Simulation summary

| crystal | space group | method | result | experiment |
|---|---|---|---|---|
| RhP3 | R-3c | r2SCAN | mass density 4.96 g cm⁻³; decomposition energy ΔEd (compound minus competing phases) 682 meV/atom; atomization energy per atom 3.89 eV per atom; N(EF) 0.22 per eV per atom | RhP3 (skutterudite, Im-3): density = 5.05 g/cm³ (298 K, X-ray density) |
| orthorhombic AgAsS | Pnma, #62 | r2SCAN+D4 | mass density 5.16 g cm⁻³; decomposition energy ΔEd (compound minus competing phases) 24 meV/atom | - |
| monoclinic Li4Ge4Te3Se3 | Cm, #8 | r2SCAN+rVV10 | mass density 4.92 g cm⁻³; decomposition energy ΔEd (compound minus competing phases) 62 meV/atom; atomization energy per atom 3.36 eV per atom | - |
| orthorhombic CsBa3Ge4 | Pmm2, #25 | r2SCAN | mass density 4.98 g cm⁻³; decomposition energy ΔEd (compound minus competing phases) 69 meV/atom; atomization energy per atom 3.34 eV per atom; N(EF) 0.34 per eV per atom | - |
| CuS | F-43m | r2SCAN | mass density 4.61 g cm⁻³; decomposition energy ΔEd (compound minus competing phases) 15 meV/atom; atomization energy per atom 3.69 eV per atom; N(EF) 0.83 per eV per atom | CuS (P63/mmc): cohesive energy = 670.2 kJ/mol, or 3.473 eV per atom (standard enthalpy of atomisation at 298 K); CuS (covellite, P63/mmc): density = 4.6 g/cm³ |
| InVO4 | I41/amd | r2SCAN | mass density 5.20 g cm⁻³; decomposition energy ΔEd (compound minus competing phases) 61 meV/atom; atomization energy per atom 5.29 eV per atom | InVO4 (phase not stated): density = 4.61 g/cm³ (crystalline phase) |
| rhombohedral PrOF | - | r2SCAN+rVV10 | mass density 6.39 g cm⁻³; decomposition energy ΔEd (compound minus competing phases) -54 meV/atom | PrOF (phase not stated): density = 6.4 g/cm³ |
| gamma-ZrNiH3 | - | r2SCAN | mass density 6.45 g cm⁻³; decomposition energy ΔEd (compound minus competing phases) -99 meV/atom; atomization energy per atom 3.95 eV per atom; N(EF) 0.25 per eV per atom | - |
| IBr5Cl4 | I4 | rev-vdW-DF2 | mass density 3.18 g cm⁻³; decomposition energy ΔEd (compound minus competing phases) 163 meV/atom; N(EF) 0.86 per eV per atom | - |
| RaAgCoF6 | F-43m | r2SCAN+U | mass density 6.47 g cm⁻³ | - |
| tetragonal Li2Au | I4/mcm, #140 | r2SCAN | mass density 6.54 g cm⁻³; atomization energy per atom 2.63 eV per atom; N(EF) 0.28 per eV per atom | - |
| tetragonal Y5Pt3 | P4/ncc, #130 | r2SCAN | mass density 8.68 g cm⁻³; decomposition energy ΔEd (compound minus competing phases) -2 meV/atom; atomization energy per atom 5.79 eV per atom; N(EF) 0.75 per eV per atom | - |
| CaPdC3 | P6/mmm | r2SCAN | mass density 4.41 g cm⁻³; atomization energy per atom 6.07 eV per atom; N(EF) 0.366 per eV per atom | - |
| Na2Ba3Te2F4 | I4/mmm | r2SCAN+rVV10 | mass density 4.78 g cm⁻³; decomposition energy ΔEd (compound minus competing phases) 31 meV/atom; atomization energy per atom 4.57 eV per atom | - |
| 12R-lead iodide | - | r2SCAN+rVV10 | mass density 6.01 g cm⁻³; decomposition energy ΔEd (compound minus competing phases) -732 meV/atom; atomization energy per atom 2.74 eV per atom | PbI2 (P-3m1): cohesive energy = 139.7 kcal/mol; PbI2 (hexagonal, layered, P-3m1): density = 6.2 g/cm³ |
| NbCu4Cd | F-43m | r2SCAN | mass density 9.24 g cm⁻³; atomization energy per atom 3.74 eV per atom; N(EF) 0.743 per eV per atom | - |
| monoclinic Rb2NaCuS2 | C2/c, #15 | r2SCAN | mass density 3.03 g cm⁻³; decomposition energy ΔEd (compound minus competing phases) 21 meV/atom; atomization energy per atom 3.11 eV per atom | - |
| alpha-molybdenum trioxide | - | r2SCAN+rVV10 | mass density 4.83 g cm⁻³; decomposition energy ΔEd (compound minus competing phases) 24 meV/atom; atomization energy per atom 5.71 eV per atom | density = 4.71 g/cm³ (orthorhombic), cohesive energy = 5.5367 eV per atom (rhombic, 0 K) |
| orthorhombic MgB2C2 | Pbcn, #60 | r2SCAN | mass density 2.45 g cm⁻³; decomposition energy ΔEd (compound minus competing phases) 23 meV/atom; atomization energy per atom 6.07 eV per atom | - |
| trigonal MgBi | P-3m1, #164 | r2SCAN | mass density 6.17 g cm⁻³; atomization energy per atom 2.18 eV per atom; N(EF) 0.18 per eV per atom | - |
| tetragonal Tl4BaV2O8 | P42/mnm, #136 | r2SCAN+rVV10 | mass density 6.87 g cm⁻³; atomization energy per atom 5.03 eV per atom | - |
| triclinic Cs12Zr6AsF33 | P1, #1 | r2SCAN | mass density 4.35 g cm⁻³; decomposition energy ΔEd (compound minus competing phases) 25 meV/atom; atomization energy per atom 4.96 eV per atom | - |
| cubic indium(I) bromide | Fm-3m, #225 | r2SCAN+rVV10 | mass density 4.60 g cm⁻³; decomposition energy ΔEd (compound minus competing phases) 76 meV/atom; atomization energy per atom 2.73 eV per atom | InBr (orthorhombic, Cmcm): density = 4.96 g/cm³ |
| tetragonal Na5Sb2H | P4mm, #99 | PBEsol | mass density 2.89 g cm⁻³ | - |